Simulation summary

KLi4Rb3Te4 (I4mm, No. 107)
functional: optB88-vdW
remark: doubtful: it includes the strain energy of another functional's geometry
mixing enthalpy with respect to P4/nmm RbLiTe and P4/nmm KLiTe: 2.704 meV/atom